Computed values

r2SCAN+rVV10 predicts that a self-trapped hole in AgCu2TaSe4 (space group P-42m) (remark: no self-trapped carrier was found) has a polaron binding energy of 0.00 eV. DFT-r2SCAN gives the La$_2$NiIrZn$_4$(010) surface (space group Amm2, #38) (top layer La$_2$NiIrZn$_4$, then La$_2$NiIrZn$_4$) a work function of 3.42 eV. r2SCAN+rVV10 gives Ag2Al2Te3Se (space group C2) a theoretical E$_g$^dir (with SOC) of 1.50 eV. r2SCAN with HSE06 band edges predicts that the Li$_{\mathrm{Be}}$ defect in CdBeS$_2$ (space group Pna2$_1$, #33) has a spectral width of the emission at T = 300 K (e⁻ capture, initial q = 0) of 0.46 eV. DFT-r2SCAN predicts that a disordered solid solution of SrHf$_x$Sn$_{1-x}$O$_3$ (x = 0.375) (space group I4/mcm, #140) (remark: The cell didn't keep the structure that is given, since the atoms of one kind of site moved 0.32 Å together, so its values are those of a distorted form) has a formation enthalpy of -2.92 eV/atom. DFT-r2SCAN gives Bi$_2$CuO$_4$ (space group P4/ncc, #130) a formation enthalpy of -1.16 eV/atom. DFT-HSE06 gives the Sr$_6$ZrO$_8$(210) surface (space group Fm$\bar{3}$m, #225) (top layer ZrO$_2$ (out of Sr$_2$ZrO$_2$), then O, from the bulk band edges) a conduction band minimum below the vacuum level of 0.40 eV. DFT-r2SCAN gives a disordered solid solution of Fe$_{1-x}$Pt$_x$ (x = 0.508) (space group Fm$\bar{3}$m, #225) a mean nearest-neighbour Fe–Fe distance of 2.70 Å, an average nearest-neighbor distance d(Fe–Pt) of 2.69 Å and a mean nearest-neighbour Pt–Pt distance of 2.76 Å. DFT-HSE06 predicts that the (011) surface of Tl3PS4 (space group Pnma) (ending in S over S, from the bulk band edges) has an E$_{vac}$ − E$_{VBM}$ of 5.78 eV. DFT-r2SCAN predicts that a random alloy of ZnAlGaO4 (space group Fd-3m) has a volume per atom of 9.9 Å^3/atom. DFT-r2SCAN predicts that the Sc$_3$PtAl$_3$Ge$_2$(10$\bar{1}$0) surface (space group P$\bar{6}$2m, #189) (top layer Sc, then Ge) has a work function of 3.37 eV. DFT-r2SCAN predicts that the ordered Sr$_{0.75}$Ca$_{0.25}$CuO$_2$(010) surface (space group Pmmm, #47) (top layer Sr$_3$CaO$_4$, then Cu$_4$O$_4$) has a work function of 2.69 eV. r2SCAN+U gives the (10-11) surface of rhodochrosite (MnCO3) (space group R-3c) (ending in half a plane of MnO2 over CO, from the bulk band edges) a conduction band minimum below the vacuum level of 1.69 eV. r2SCAN with HSE06 band edges predicts that Ti on Ta's site in Ba2BiTaO6 (space group C2/m) (in the growth that favours it most) (remark: The perfect crystal gains by a distortion that a defect or a carrier set off in another calculation, so it is probably unstable at 0 K, and these numbers are for the undistorted form) has a ΔH$_f$ (E$_F$ = E$_{VBM}$ + E$_g$/2) of -0.59 eV. DFT-r2SCAN predicts that the YTiGe(001) surface (space group P4/nmm, #129) (top layer Y, then Ge) has a shift of the outer Y atoms toward the vacuum, relative to the slab midplane of -0.09 Å. r2SCAN with HSE06 band edges gives the Mo$_{\mathrm{V}}$ defect in SrVO$_2$(SeO$_3$)F (space group Pbca, #61) a 0–0 transition energy for hole capture starting from charge state 0 of 2.89 eV, a lattice reorganization energy λ (h⁺ capture, initial q = 0) of 1.14 eV, a mean energy of the phonons coupled to hole capture by a centre of charge 0 of 67 meV, a lower-bound Huang-Rhys factor for capture of a hole by the defect with charge 0 of 16.9, a classical barrier ΔE$_b$ for non-radiative hole capture in the 0 charge state of 0.67 eV and an emission peak energy for radiative hole capture in charge state 0 of 1.75 eV. DFT-r2SCAN gives the CuNb$_3$O$_8$(10$\bar{2}$) surface (space group P2$_1$/c, #14) (top layer O, then CuO) a shift of the outer O atoms toward the vacuum, relative to the slab midplane of 0.40 Å. DFT-r2SCAN predicts that SrO$_2$ (space group C2/c, #15) has a nearest-neighbour spacing d(O–O) of 1.49 Å and a nearest-neighbour Sr–O distance of 2.55 Å. r2SCAN with HSE06 band edges gives Zr incorporated on the Y sublattice (Zr_Y) in YCuW2O8 (space group P-1) (remark: further charges may be stable) a 0–0 transition energy for hole capture starting from charge state 0 of 1.68 eV, a lattice reorganization energy λ (h⁺ capture, initial q = 0) of 0.55 eV, a mean energy of the phonons coupled to hole capture by a centre of charge 0 of 69 meV, a lower-bound Huang-Rhys factor for capture of a hole by the defect with charge 0 of 7.9, a classical barrier ΔE$_b$ for non-radiative hole capture in the 0 charge state of 0.59 eV and an emission peak energy for radiative hole capture in charge state 0 of 1.13 eV. RPA+ on r2SCAN's orbitals gives Pd$_{\mathrm{i}}$ diffusion in monoclinic ZrO$_2$ (+2 charge state) (remark: this method missed its lab check) a migration barrier in the (1 0 0) plane of 3.62 eV. DFT-HSE06 gives C$_4$H$_6$CuO$_5$ (space group Pmn2$_1$, #31) a theoretical band gap of the monolayer of 4.13 eV. r2SCAN+rVV10 with HSE06 band edges gives Ni on Ga's site in InGaAlSb3 (space group Imm2) (in the growth that favours it most) an E$_f$(q = 0, E$_F$ = E$_{VBM}$) of 2.01 eV, an E$_f$(q = -1, E$_F$ = E$_{VBM}$) of 2.16 eV, an E$_f$(q = -2, E$_F$ = E$_{VBM}$) of 2.90 eV and an E$_f$(q = -3, E$_F$ = E$_{VBM}$) of 4.23 eV. DFT-HSE06 predicts that the C$_{\mathrm{N}}$–Y$_{\mathrm{Al}}$ complex in wurtzite AlN (space group P6$_3$mc, #186) (remark: C_N–Y_Al(+4) may not be converged) has a (4+/3+) defect level above the top of the valence band of 0.37 eV and a (4+/3+) defect level below the bottom of the conduction band of 5.22 eV. r2SCAN+rVV10 with HSE06 band edges gives the As$_{\mathrm{Ge}}$ defect in β-GeSe$_2$ (site 4e at 0.16 0.5 0.3) an unpaired electron count at charge +1 of 0.00, an unpaired electron count at charge 0 of 1 and an unpaired electron count at charge -1 of 0.00.